First-principles data

Task: estimate the r²SCAN+rVV10 result for diamond(111), with one H on each top C atom, after adsorbing 4.6 H per nm² (0.88 nm² cell) (remark: a rebuilt layer, which a real surface needn't reach).
Answer: q_C from Bader analysis before modification, averaged over surface C that will bond to 1 added H 0.01 e, Q$_{Bader}$ (mean, after modification) of surface C bonded to 1 added H 0.03 e, mean C–C back-bond length before modification, for back bonds that stay intact, surface C bonded to 1 of the added H 1.535 Å and mean C–C back-bond length after modification, intact back bonds of surface C bonded to 1 added H 1.517 Å

Task: estimate the r²SCAN+rVV10 result for initially bare GaN(10-10), after replacing 1.0 N per nm² by 3 Br each (0.99 nm² cell).
Answer: q_Ga from Bader analysis before modification, averaged over surface Ga that will bond to 1 added Br 1.62 e, Q$_{Bader}$ (mean, after modification) of surface Ga bonded to 1 added Br 1.61 e, ⟨d(Ga–N)⟩ of the intact back bonds before modification for surface Ga bonded to 1 of the added Br atoms 1.918 Å and post-modification average Ga–N back-bond distance (unbroken bonds) at surface Ga sites with 1 added Br 1.941 Å

Task: estimate the r²SCAN+rVV10 result for initially bare VN(100), after replacing 6.0 N per nm² by 3 Cl each (0.67 nm² cell) (remark: a rebuilt layer, which a real surface needn't reach; its electronic state is in doubt).
Answer: q_V from Bader analysis before modification, averaged over surface V that will bond to 1 added Cl 1.64 e, Q$_{Bader}$ (mean, after modification) of surface V bonded to 1 added Cl 1.67 e, ⟨d(V–N)⟩ of the intact back bonds before modification for surface V bonded to 1 of the added Cl atoms 2.060 Å and post-modification average V–N back-bond distance (unbroken bonds) at surface V sites with 1 added Cl 2.064 Å

Task: estimate the r²SCAN+rVV10 result for α-quartz SiO2(10-10) with 7.6 vicinal silanols per nm², after adsorbing 3.1 HF per nm² (periodic surface cell, 1.31 nm² in area).
Answer: q_Si from Bader analysis before modification, averaged over surface Si that will bond to 1 added F 3.36 e, Q$_{Bader}$ (mean, after modification) of surface Si bonded to 1 added F 3.37 e, ⟨d(Si–O)⟩ of the intact back bonds before modification for surface Si bonded to 1 of the added F atoms 1.616 Å and post-modification average Si–O back-bond distance (unbroken bonds) at surface Si sites with 1 added F 1.605 Å

Q: What does r²SCAN+rVV10 give for F/ZrN(100) with 19.1 F atoms nm⁻² adsorbed on the originally clean surface (periodic surface cell, 0.84 nm² in area) (remark: a rebuilt layer, which a real surface needn't reach; the slab may be too thin)?
A: The q_Zr from Bader analysis before modification, averaged over surface Zr that will bond to 2 added F is 1.99 e, the Q$_{Bader}$ (mean, after modification) of surface Zr bonded to 2 added F is 2.50 e, the ⟨d(Zr–N)⟩ of the intact back bonds before modification for surface Zr bonded to 2 of the added F atoms is 2.279 Å and the post-modification average Zr–N back-bond distance (unbroken bonds) at surface Zr sites with 2 added F is 2.261 Å.

Task: estimate the r²SCAN+rVV10 result for the (11$\bar{2}$0) face of 4H-SiC, initially bare, after uptake of 3.7 Cl per square nanometre (periodic surface cell, 1.07 nm² in area).
Answer: q_Si from Bader analysis before modification, averaged over surface Si that will bond to 1 added Cl 2.76 e, Q$_{Bader}$ (mean, after modification) of surface Si bonded to 1 added Cl 2.96 e, ⟨d(Si–C)⟩ of the intact back bonds before modification for surface Si bonded to 1 of the added Cl atoms 1.796 Å and post-modification average Si–C back-bond distance (unbroken bonds) at surface Si sites with 1 added Cl 1.849 Å

Task: estimate the r²SCAN+rVV10 result for monolayer MoS2, after adsorbing 2.9 H per nm² (1.40 nm² cell) (remark: a rebuilt layer, which a real surface needn't reach).
Answer: mean Bader charge before the modification, lifted surface S bonded to 1 H of the added atoms -0.66 e and mean Bader charge after the modification, lifted surface S bonded to 1 H of the added atoms 0.09 e

Q: What does r²SCAN+rVV10 give for the (0001) surface of AlN, three quarters of its topmost aluminum atoms capped by OH and the remainder by H$_{2}$O, following adsorption of 6.0 HF per square nanometer (periodic surface cell, 1.00 nm² in area) (remark: a rebuilt layer, which a real surface needn't reach; the polar slab has an unscreened field; the starting surface has a lower form)?
A: The q_N from Bader analysis before modification, averaged over surface N that will bond to 1 added H is -2.49 e, the Q$_{Bader}$ (mean, after modification) of surface N bonded to 1 added H is -2.07 e, the ⟨d(N–Al)⟩ of the intact back bonds before modification for surface N bonded to 1 of the added H atoms is 1.883 Å and the post-modification average N–Al back-bond distance (unbroken bonds) at surface N sites with 1 added H is 1.882 Å.

Task: estimate the r²SCAN+rVV10 result for the HCl/α-MoO$_{3}$(010) adsorption system (10.8 molecules nm⁻², initially clean surface) (periodic surface cell, 1.29 nm² in area) (remark: a rebuilt layer, which a real surface needn't reach; the slab may be too thin).
Answer: mean Bader charge before the modification, lifted surface Mo bonded to 3 Cl of the added atoms 2.80 e, mean Bader charge after the modification, lifted surface Mo bonded to 3 Cl of the added atoms 2.57 e, mean intact Mo–O back-bond length prior to modification for a raised surface Mo atom that binds 3 added Cl 2.036 Å and Mo–O bond length following modification, averaged over the intact back bonds of raised surface Mo bonded to 3 added Cl 1.967 Å

Task: estimate the r²SCAN+rVV10 result for initially bare InP(110), after adsorbing 16.3 F per nm² (1.47 nm² cell) (remark: a rebuilt layer, which a real surface needn't reach).
Answer: q_P from Bader analysis before modification, averaged over surface P that will bond to 6 added F -0.82 e and Q$_{Bader}$ (mean, after modification) of surface P bonded to 6 added F 4.02 e

Q: What does r²SCAN+rVV10 give for initially bare anatase TiO2(001), after replacing 3.1 O per nm² by 2 Cl each (1.28 nm² cell) (remark: a rebuilt layer, which a real surface needn't reach; the starting surface has a lower form)?
A: The q_Ti from Bader analysis before modification, averaged over surface Ti that will bond to 1 added Cl is 2.31 e, the Q$_{Bader}$ (mean, after modification) of surface Ti bonded to 1 added Cl is 2.30 e, the ⟨d(Ti–O)⟩ of the intact back bonds before modification for surface Ti bonded to 1 of the added Cl atoms is 1.928 Å and the post-modification average Ti–O back-bond distance (unbroken bonds) at surface Ti sites with 1 added Cl is 1.916 Å.

Q: What does r²SCAN+rVV10 give for Ge(111):Cl (one Cl atop each top-layer Ge atom) at an added Cl coverage of 4.8 per nm² (periodic surface cell, 1.25 nm² in area) (remark: a rebuilt layer, which a real surface needn't reach)?
A: The q_Ge from Bader analysis before modification, averaged over surface Ge that will bond to 1 added Cl is -0.01 e, the Q$_{Bader}$ (mean, after modification) of surface Ge bonded to 1 added Cl is 0.55 e, the mean Ge–Ge back-bond length before modification, for back bonds that stay intact, surface Ge bonded to 1 of the added Cl is 2.448 Å and the mean Ge–Ge back-bond length after modification, intact back bonds of surface Ge bonded to 1 added Cl is 2.589 Å.

Task: estimate the r²SCAN+rVV10 result for TiO$_{2}$-terminated tetragonal SrTiO$_{3}$(001), initially bare, with 5.0 O per nm² each replaced by 2 Br (periodic surface cell, 1.21 nm² in area) (remark: a rebuilt layer, which a real surface needn't reach).
Answer: mean Bader charge before the modification, lifted surface Ti bonded to 3 Br of the added atoms 2.29 e, mean Bader charge after the modification, lifted surface Ti bonded to 3 Br of the added atoms 2.17 e, mean intact Ti–O back-bond length prior to modification for a raised surface Ti atom that binds 3 added Br 1.944 Å and Ti–O bond length following modification, averaged over the intact back bonds of raised surface Ti bonded to 3 added Br 1.804 Å

Q: What does r²SCAN+rVV10 give for initially bare W(110), after adsorbing 7.1 N per nm² (0.85 nm² cell)?
A: The q_W from Bader analysis before modification, averaged over surface W that will bond to 2 added N is -0.07 e, the Q$_{Bader}$ (mean, after modification) of surface W bonded to 2 added N is 0.78 e, the mean W–W back-bond length before modification, for back bonds that stay intact, surface W bonded to 2 of the added N is 2.717 Å and the mean W–W back-bond length after modification, intact back bonds of surface W bonded to 2 added N is 2.768 Å.

Q: What does r²SCAN+rVV10 give for Br/Rh(100) with 13.9 Br atoms nm⁻² adsorbed on the originally clean surface (periodic surface cell, 1.15 nm² in area) (remark: a rebuilt layer, which a real surface needn't reach; its electronic state is in doubt)?
A: The mean Bader charge before the modification, lifted surface Rh bonded to 5 Br of the added atoms is -0.04 e and the mean Bader charge after the modification, lifted surface Rh bonded to 5 Br of the added atoms is 0.61 e.

Q: What does r²SCAN+rVV10 give for Si–Co–Si-terminated CoSi$_{2}$(111) dosed from the pristine state to 16.4 adsorbed S per nm² (periodic surface cell, 1.10 nm² in area) (remark: a rebuilt layer, which a real surface needn't reach)?
A: The q_Co from Bader analysis before modification, averaged over surface Co that will bond to 1 added S is -1.02 e, the Q$_{Bader}$ (mean, after modification) of surface Co bonded to 1 added S is -0.67 e, the ⟨d(Co–Si)⟩ of the intact back bonds before modification for surface Co bonded to 1 of the added S atoms is 2.291 Å and the post-modification average Co–Si back-bond distance (unbroken bonds) at surface Co sites with 1 added S is 2.299 Å.